Q: What does ωB97M-V//ωB97X-D3(BJ) give for gaseous MnCp(CO)(PH3)⁻ (anion of: carbonyl(cyclopentadienyl)(phosphine)manganese)?
A: The spin multiplicity of the lowest electronic state is 2.

Task: estimate the r²SCAN+rVV10 result for Pbcn-phase HfO₂ with Y substituting 6.25% of the cations, compensated by O vacancies at 1.56% of O sites (epitaxially strained to the (111) plane of the polar phase at +3% biaxial strain, in its own lowest-energy orientation, single Hf₃₀Y₂O₆₃ SQS) (remark: not checked against measurements).
Answer: energy referenced to the polar Pca21 film 45.4 meV per formula unit

Task: estimate the DFT-PBEsol result for helium diffusing interstitially in columbium (Nb) (Im3̄m) (path: the lowest for long-range travel) (remark: an unconfirmed saddle).
Answer: activation barrier for hopping 0.10 eV

Task: estimate the DFT-r2SCAN result for gallium-site rhodium in zinc blende gallium monoarsenide (net spin moment: 0 μB for charge +2, 1 μB for charge +1) (remark: one charge would lose its carrier to a band; such barriers missed their lab check, and real ones can be far lower).
Answer: non-radiative electron-capture barrier by Marcus theory, starting from charge state +2 1.65 eV, E_b,p (classical, CC diagram, q = +1 before capture) 0.07 eV and Marcus barrier for hole capture in charge state +1 0.07 eV

Task: estimate the r²SCAN+rVV10//rev-vdW-DF2 result for the surface reaction Hf(NH₃)I₄_ads → Hf(NH₃)I₃_ads + I_ads on HfN(100), Hf/N termination (remark: this method puts whole depositions too far uphill).
Answer: reaction energy E_rxn, non-interacting separate adsorbates 0.30 eV

Q: What does r²SCAN+rVV10 give for zinc blende AlN with Li on 8.33% of the cation sites and Ti on 16.7% of the cation sites (stress-free, one quasi-random Al36Ti8Li4N48 cell)?
A: The Bader charge of Al (average) is 2.49 e, the Bader charge of Li (average) is 0.87 e, the Bader charge of Ti (average) is 2.01 e and the Bader charge of N (average) is -2.27 e.

Q: What does DFT-r2SCAN give for silver diffusing interstitially in cubic aluminium arsenide (path: the lowest for long-range travel, charge +1) (remark: not checked against measurements)?
A: The activation barrier for hopping is 0.29 eV.

Q: What does DFT-PBEsol give for the band of the Al-O stretch of OH bonded to two Al and Hf (mixed with the C-C stretch of CH3 bonded to C; one mode per cell) at the reacting site after the step O-H* + Hf(MeCp)2Me(OMe) → O-Hf(MeCp)2(OMe)* + CH4 on (0001)-oriented α-Al₂O₃ with a hydroxylated surface (15.3 bridging OH sites/nm²) (1.4 nm² surface cell) (remark: such values missed their lab check in r2SCAN+rVV10; the product may have lower forms)?
A: The harmonic normal-mode frequency is 624 1/cm.

Q: What does HSE06 on r²SCAN geometries give for an O atom (bonded to 2 In and 1 Ga; 3.58 Å from the defect) at an O vacancy (charge +2; the missing O was bonded to 2 In and 1 Ga; nearest metals Ga at 2.1 Å, In at 2.3 Å, In at 2.4 Å, In at 3.4 Å and In at 3.6 Å) in amorphous In-Ga mixed oxide with a molar In-to-Ga ratio of 2:1 (remark: such values missed their lab check; a learned potential made the glass)?
A: The ¹⁷O quadrupole coupling constant (C_Q) is 5.19 MHz.

Q: What does optB88-vdW//rev-vdW-DF2 give for SiH₂Cl adsorbed on the Si-terminated Mo₃Si(110) surface pre-covered by 5.9 I nm⁻² (supercell area of 1.35 nm²) (remark: the same calculation in rev-vdW-DF2 missed its lab check on clean surfaces)?
A: The formation energy E_f with respect to gaseous SiH₄, HCl and H₂ is -0.34 eV and the adsorption energy relative to that on the clean surface (positive = destabilized) is 1.59 eV.

Q: What does DFT-HSE06 give for Mg on Si's site next to Si on N's site in beta-Si3N4 (P63/m) (charge 0, spin 1/2, on the N site with 3 Si at a mean 1.73 Å, about Cs symmetry, nucleus: N with 3 Si at 1.75 to 1.87 Å and 1 Mg at 2.18 Å, 3.17 Å from the atom with the most spin)?
A: The local p-channel spin population (PAW-sphere projection) is 0.006 electrons.

Task: estimate the HSE06 ΔSCF on r²SCAN geometries result for an O atom (of a hydroxyl; neighbours Zn at 1.99 Å (which has 4 O), Zn at 2.00 Å (4 O), Zn at 2.15 Å (4 O); H at 0.987 Å; 0.99 Å from the defect) at interstitial H (charge +1; as a hydroxyl; nearest metals Zn at 2.3 Å, Zn at 2.5 Å, Zn at 2.5 Å, In at 2.6 Å and Zn at 2.7 Å) in amorphous In-Zn oxide (In:Zn = 1:2) (remark: a learned potential made the glass; without the cell's charged background, about 0.2 eV higher per unit of positive charge).
Answer: O 1s core-level binding energy shift relative to the O average in the defect-free film 1.13 eV

Q: What does DFT-r2SCAN give for a Ga atom (bonded to 4 O; 3.20 Å from the defect) at an O vacancy (charge +2; the missing O was bonded to 3 Ga; nearest metals Ga at 1.9 Å, Ga at 2.2 Å, Ga at 2.9 Å, Ga at 3.0 Å and Ga at 3.2 Å) in glassy Ga₂O₃ (remark: not checked against measurements; a learned potential made the glass; includes a lasting rearrangement of the glass; without the cell's charged background, about 0.2 eV higher per unit of positive charge; with the core hole its sign may differ)?
A: The initial-state Ga 1s core-level shift (CLS) from the mean Ga binding energy in the defect-free film is 0.17 eV and the initial-state Ga 1s core-level binding energy shift relative to the same atom in the defect-free structure is -0.03 eV.

Q: What does DD-PBE0 on HSE06 geometries give for silicon-site copper in beta-carborundum (3C polytype, charge +1, spin 1, about C3v symmetry, nucleus: Cu with 4 C at 2.00 to 2.03 Å, part of the defect and with the most spin) (remark: transition-metal guests' couplings missed their lab check; much of the isotropic part may be the PAW potential's error; the orbital term is left out, and may be large)?
A: The ⁶³Cu isotropic hyperfine constant is -120 MHz.

Q: What does rev-vdW-DF2 + harmonic transition-state theory give for near-surface diffusion of F away from the bulk in Co/Si-terminated CoSi(100) (subsurface (up to 2.15 Å deep) → surface, most stable site of each, for the weakest-bound F at 5.1 atoms/nm² (4/cell), others still adsorbed) (remark: not checked against measurements; the saddle leads to a state with another adatom moved)?
A: The log₁₀ k (T = 200 °C, k in s⁻¹) is 12.3, the log₁₀ k (T = 300 °C, k in s⁻¹) is 12.4 and the log₁₀ k (T = 400 °C, k in s⁻¹) is 12.5.

Task: estimate the harmonic transition-state theory on rev-vdW-DF2 result for MoO₂Br₂* dissociation to MoOBr₂* + O* over Si-precovered, Si-terminated tetragonal MoSi₂(112) (16.9 adatoms/nm²) (supercell area of 1.24 nm²) (remark: this method missed its lab check on clean surfaces' barriers; the layer has a lower arrangement that the search missed; the barrier may be too high, as the path starts above the reactants' lowest state; the surface itself rearranges; counts from the reactant's rearranged layer; the top may be too high, as its layer is in a higher form than the reactant's; may be too fast, as any rise to the separated fragments isn't counted).
Answer: log10 of the reactive sticking coefficient at 300 °C 0.0

Q: What does r²SCAN+rVV10 give for a Ti atom (in HI2OTi; bonded to O and 2 I, and to 2 O of the surface) of the adsorbed product of the step O-TiI3* + H2O → O-TiI2(OH)* + HI (earlier: TiI4 binds at O-H and loses I as HI) on hydroxylated (001) face of anatase-phase TiO₂ bearing 4.7 terminal OH groups per square nanometer (adsorption density 0.78 nm⁻²) (remark: the real surface's full reconstruction is left out; the product may have lower forms)?
A: The interatomic distance between bonded Ti and O atoms is 1.94 angstrom, the interatomic distance between bonded Ti and I atoms is 2.67 angstrom, the closest Ti–O contact distance to the surface is 1.76 angstrom, the longest adsorbate–surface Ti–O bond is 1.94 angstrom and the perpendicular height above the outermost heavy atom of the adsorbate-free substrate is 1.0 angstrom.

Task: estimate the transition-state theory on r²SCAN+rVV10 result for the reaction Zn-O + CH3OH → Zn-OCH3 + H-O of one molecule with one Zn-O bond in Zn₂SiO₄ with an amorphous structure (one scissile bond of 1.94 Å picked for a low-energy TS, attacked Zn centre bearing 4 O, departing O bearing 1 Si and 2 Zn at 91° and 164° to the scissile bond) (remark: not checked against measurements; a learned potential made the glass; other bonds change too; may be several orders of magnitude too high; the search is unsure in glasses with a metal; includes the molecule's move from another atom, where it may react more easily; rough, as the saddle's unstable mode wasn't resolved; the attacked bond doesn't fully break; no tunnelling or back reaction).
Answer: log₁₀ k (k in s⁻¹, from the reactant complex, 25 °C) 5.4

Task: estimate the PBEsol + Landauer transport result for Ni substituting for Al at the Σ3 (111)[1-10] symmetric tilt grain boundary in CsCl-type RuAl (6.49 solute atoms per nm²) (remark: the same calculation in r2SCAN missed its lab check on pure metals' clean boundaries; the functionals differ widely on the added resistance; the functionals differ on the solute's moment; may not be converged; its magnetic state is unsure).
Answer: spin-up resistance-area product 3.52 fΩ m² and RA_↓ 3.52 fΩ m²

Q: What does RPBE on rescaled rev-vdW-DF2 geometries give for Ir_Si in NiSi₂(111) (Si termination, depth 3.0 Å) (remark: the same calculation in rev-vdW-DF2 missed its lab check on pure metals)?
A: The substitutional energy of Ir at the Si site (μ_Ir and μ_Si from the pure solids) is 0.20 eV and the segregation energy relative to the equivalent site 4.6 Å below the surface (negative if this site is favored) is 0.32 eV.

Task: estimate the r²SCAN on r²SCAN+rVV10 geometries result for 2H-MoTe₂ (P63/mmc) substitutionally doped with oxygen to 2.6×10²⁰ cm⁻³ (1% of the tellurium sites) (bulk layered material, ordered neutral dopants, lattice constants fixed at pristine r2SCAN+rVV10 values, SOC neglected) (remark: the same calculation in HSE06 missed its lab check).
Answer: calculated ΔE_g on doping (host-like band edges) -0.013 eV

Task: estimate the DFT-HSE06 result for an interstitial lithium atom next to hafnium-site lanthanum in baddeleyite-type hafnium(IV) oxide (most stable configuration of each charge state) (remark: the supercell may bias an open shell's anisotropy; not checked against measurements).
Answer: lowest eigenvalue of the elastic dipole tensor in charge state +2, with the Fermi level at the VBM (positive for lattice expansion) 13.4 eV, elastic dipole tensor, middle principal component, q = +2, E_F at VBM, positive if the defect expands the lattice 21.5 eV and highest principal component of the elastic dipole tensor, P_max (charge state +2, Fermi level at the valence band maximum, positive for expansion of the host) 30.7 eV

Task: estimate the DFT-r2SCAN result for an O atom (bonded to 1 In and 3 Zn; 3.01 Å from the defect) at interstitial H (charge -1; as a hydroxyl; nearest metals Zn at 2.4 Å, Zn at 2.4 Å, Zn at 2.5 Å, Zn at 2.6 Å and Zn at 2.6 Å) in amorphous In-Zn mixed oxide with a molar In-to-Zn ratio of 1:5 (remark: not checked against measurements; a learned potential made the glass; it may ionize in a larger cell; metals trap two of the electrons, and in HSE06 such forms are almost never as stable as charge +1; includes a lasting rearrangement of the glass; without the cell's charged background, about 0.2 eV higher per unit of positive charge; with the core hole its sign may differ).
Answer: initial-state O 1s core-level shift (CLS) from the mean O binding energy in the defect-free film 0.34 eV and initial-state O 1s core-level binding energy shift relative to the same atom in the defect-free structure 0.08 eV

Q: What does DFT-HSE06 give for tin-site molybdenum in tetragonal rutile tin(IV) oxide (charge +1, spin 1/2, about D2h symmetry, nucleus: Sn with 6 O at 2.05 to 2.10 Å, 3.21 Å from the atom with the most spin, mean of 2 alike) (remark: the isotropic part lacks core polarization)?
A: The A(¹¹⁹Sn) principal value (smallest in magnitude) is -871 MHz, the intermediate-magnitude principal component of the tin-119 hyperfine interaction is -877 MHz and the largest-magnitude ¹¹⁹Sn A-tensor principal component is -919 MHz.

Q: What does DD-PBE0 give for the Cl_O defect in a-Ga-Zn-O (Ga/Zn = 1/2) (remark: a learned potential made the glass; not checked against measurements; a lower hop is often missed; one hop doesn't show how mobile it is)?
A: The spread (standard deviation) across sites of the lowest one-hop diffusion barrier of Cl, charge +1 is 0.55 eV.

Q: What does DFT-r2SCAN give for the nearest metal to an H on metal at an O vacancy holding one H (charge -1; with two electrons trapped on metals) in amorphous Ga-Zn mixed oxide with a molar Ga-to-Zn ratio of 1:1 (remark: such values missed their lab check; a learned potential made the glass; some sites may ionize in a larger cell; some sites include a lasting rearrangement of the glass)?
A: The ⁷¹Ga QCC magnitude (C_Q), avg. of 11 sites where the metal is Ga is 18.0 MHz, the minimum absolute ⁷¹Ga quadrupolar coupling constant C_Q among 11 sites where that atom is Ga is 9.2 MHz, the upper end of the range of unsigned ⁷¹Ga quadrupole couplings C_Q at 11 such gallium sites is 30.2 MHz and the standard deviation (1σ) of the magnitude of the ⁷¹Ga quadrupolar coupling constant C_Q over 11 sites where that atom is Ga is 5.6 MHz.

Task: estimate the r²SCAN+rVV10//rev-vdW-DF2 result for HCOOH adsorbed on Mo(110) with a precoverage of 1.7 (CH₃)₃CN nm⁻² (supercell area of 1.75 nm²) (remark: the same calculation in rev-vdW-DF2 missed its lab check on clean surfaces; the clean surface's cell may differ in width).
Answer: adsorption energy relative to that on the clean surface (positive = destabilized) -0.04 eV

Task: estimate the rev-vdW-DF2 result for an ordered monolayer of the silanetriol C10H7F17O3Si (O-H* + R-Si(OH)3 → O-Si(OH)2R* + H2O, R = 1H,1H,2H,2H-perfluorodecyl) on hydroxylated wurtzite ZnO(0001), with 5.6 bridging OH per nm² (3.7 molecules per nm², 2 per cell) (remark: this kind of calculation missed its lab check; the polar slab has an unscreened field; such changes were mostly too negative; the silanes aren't cross-linked; protons moved, so the layer isn't quite the equation's product; includes a rearrangement of the surface).
Answer: surface-dipole contribution to the work function change on coating (vacuum-level step, no band bending) 4.13 eV

Task: estimate the r²SCAN on HSE06 geometries result for an interstitial hydrogen atom next to aluminum-site titanium in 2H-aluminium nitride (charge -1, spin 1/2, about Cs symmetry, nucleus: N with 3 Al at 1.85 to 1.86 Å and 1 Ti at 2.13 Å, 2.13 Å from the atom with the most spin) (remark: in a test radical the isotropic part was over 25% off the all-electron value).
Answer: ¹⁴N isotropic hyperfine coupling constant -0.73 MHz and axial part b of the ¹⁴N hyperfine interaction (A∥ = a_iso + 2b) 0.98 MHz

Q: What does PBEsol on rescaled r²SCAN geometries give for B bound to the Al vacancy in ScAl (Pm3̄m) (remark: not checked against measurements)?
A: The log10 of the vacancy-to-host-atom ratio at which half of the boron is trapped at 100 °C is -14.3, the log10 of the vacancy-to-host-atom ratio at which half of the boron is trapped at 400 °C is -8.3 and the log10 of the vacancy-to-host-atom ratio at which half of the boron is trapped at 800 °C is -5.6.

Task: estimate the HSE06 ΔSCF result for an O atom (bonded to 4 Ga at 1.97 to 2.19 Å; 0.2 Å from the defect's centre; 1.4 Å into the GaN from the interface at the Ga face (0001) of GaN) at an N vacancy (charge 0; spin moment 1 μB; 1.3 Å into the GaN from the interface at the Ga face (0001) of GaN) in a stack of SiO2 on the polar faces of GaN (remark: atoms' shifts narrowly missed their lab check; one small model of the interface; the mean of any spin-split line; atoms move off their sites).
Answer: O 1s BE shift vs. the same atom without the defect 1.28 eV

Task: estimate the DFT-PBEsol result for wurtzite ZnO doped with 8.33% Be on the cation sites ((0001) layer under equibiaxial strain of -1%, one Zn₄₄Be₄O₄₈ special quasi-random cell, domain-wall-free polarity inversion through the h-BN-like layered structure) (remark: the same calculation in r2SCAN+rVV10 missed its lab check; real films switch at far lower fields).
Answer: theoretical intrinsic coercivity from the steepest slope of the polarization-reversal path, forward 34.6 MV/cm and intrinsic coercive field from the maximum slope of the switching path, backward 35.2 MV/cm